HSE06 run on (001) CoMn2 surface (I4_1/amd, no. 141), film thickness 5.2 Å (remark: not the ground state) finished: net magnetic moment μ = 3.27 μ_B/atom
MS-B86bl run on VH4O2ICl (Cm, no. 8) (remark: not the ground state; doubtful: it relaxed to a cell whose proportions differ from the given one's by over 8%) finished: net magnetic moment μ = 0.33 μ_B/atom
PBEsol run on BaMnF4 (Cmc21) (remark: not the ground state) finished: net magnetic moment μ = 0.83 μ_B/atom
rSCAN run on VTiO4 (Pmc2_1, no. 26) finished: net magnetic moment μ = 0.17 μ_B/atom
PBEsol run on (010) orthorhombic VBaS3 surface, film thickness 5.7 Å finished: net magnetic moment μ = 0.10 μ_B/atom
HSE12s run on Al2Ni2Co, slab model of the (001) surface, slab thickness of about 7 Å, indexed in the ordered cell, Ni atoms nearest the surface replaced with Ag finished: net magnetic moment μ = 0.27 μ_B/atom
LDA run on Ga3Co2Mn (P4/mmm, no. 123) finished: net magnetic moment μ = 0.40 μ_B/atom
HSE06 run on CuCo3 (R-3m, no. 166) finished: net magnetic moment μ = 1.38 μ_B/atom
HSE12 run on VCsSSe2 (P-1, no. 2) finished: net magnetic moment μ = 0.20 μ_B/atom
HSE06 run on (001) Cr2CoSe4 surface (C2/m, no. 12), film thickness 10.9 Å (remark: doubtful: the cells may differ in a second way, such as a distortion that only some of them made, so their differences needn't come from the stated change) finished: net magnetic moment μ = 1.00 μ_B/atom
PBEsol run on (101) CrN surface (I4/m, no. 87), film thickness 8.5 Å finished: net magnetic moment μ = 0.38 μ_B/atom
HSE06 run on NiSr2RaO5 (Immm, no. 71) finished: net magnetic moment μ = 0.00 μ_B/atom